DFT results

HgRhF6 in R-3, Au substituting for Hg, 1 in 4 by HLE16 → net magnetic moment of the simulation cell (spin only) 4.994 Bohr magnetons, highest spin magnetic moment among all atomic sites 0.728 Bohr magnetons